Q: What does ωB97X-D3(BJ) give for gaseous HfI3⁺ (singlet, cation of: hafnium triiodide)?
A: The zero-point energy is 0.055 eV.

Task: estimate the ωB97X-D3(BJ) result for gaseous MoH(CO)4 (name: tetracarbonylhydridomolybdenum).
Answer: zero-point energy 1.080 eV